Computed values

When YScV2Si4S4 (I4mm, No. 107) is calculated with PBE, the electronic DOS in a window of about ±0.4 eV centered on the Fermi energy is 0.441 states/eV per atom.
When Ti2MnCo (P4/mmm, No. 123) is calculated with PBEsol, the atomic volume is 13 Å3/atom.
When a (101)-oriented collapsed tetragonal CaFe2As2 surface (3.7 Å film) is calculated with PBE (remark: doubtful), the E_vac − E_VBM is 4.7 eV.
We ran LDA on the (110) surface of LiAlH4 (P-43m) (14.2 Å film) and found that its E_vac − E_VBM is 6.8 eV.
When an As dopant on a S site (site 1 of 2) in 4H-SnS2 (6.25% As) is calculated with PBE+rVV10L (remark: doubtful), the total magnetic moment per cell is 0.373 μ_B and the largest local spin magnetic moment μ_spin is 0.092 μ_B.
When příbramite (CuSbSe2) (Pnma) is calculated with PET-MAD-S 1.6 (machine-learned potential), the atomic volume is 24 Å3/atom.
When a C dopant on a N site (site 1 of 2) in BN (P-6m2, No. 187) (12.5% C) is calculated with mBJ, the total magnetic moment per cell is 1 μ_B and the largest local spin magnetic moment μ_spin is 0.336 μ_B.
When Pb substituting for Al (site 3 of 5) in GaAl5P3As3 (P3m1) (1 in 20) is calculated with WC (remark: doubtful: it includes the strain energy of another functional's geometry), the substitution energy E_sub is 2.4 eV.
We ran SCAN on the (11-20) surface of GeC5 (P3m1) (8.3 Å film) and found that its EA is 4.4 eV.
We ran PBE+D3(BJ) on a (110)-oriented GaAlN2 surface (P4/mmm, No. 123) (8.3 Å film) and found that its EA is 3.3 eV.
We ran PBE on a neutral O-site vacancy (next to 2 Nb) in K2TaNbO6 (P4/mmm, No. 123) (40-atom cell) and found that its avg. 1NN radial relaxation around the defect (+ outward, − inward) is 0.210 Å and its greatest distance moved by any host atom is 0.210 Å.
When MgCdZn4O6 (P3m1, No. 156) is calculated with SevenNet-0 (machine-learned potential), the G_H is 32.97 GPa, the Young's modulus (Voigt–Reuss–Hill average) is 90.53 GPa, the elastic constant C11 is 174.2 GPa, the elastic constant C12 is 90.34 GPa, the elastic constant C13 is 82.93 GPa and the elastic constant C33 is 209.5 GPa.
When a (010)-oriented KAgO2 surface (P21/c, No. 14) (3.7 Å film) is calculated with MACE-MPA-0 (machine-learned potential), the surface energy σ is 0.1 J m⁻².
When a (010)-oriented In2AlP3 surface (Cc, No. 9) (3.5 Å film) is calculated with r²SCAN, the E_vac − E_VBM is 5.7 eV.
We ran PBE on NaTl (Fd-3m) and found that its unit-cell parameter a is 7.687 Å, its crystallographic density D_x is 6.649 g/cm³, its mean nearest-neighbor separation is 3.329 Å and its shortest interatomic distance is 3.329 Å. As measured, it has a = 7.485 Å (NaTl type).
We ran LAK on a sheet of SnGeHf2O6 and found that its calculated largest gap near E_F is 3.702 eV and its calculated energy separation between the highest filled and lowest empty states is 3.702 eV.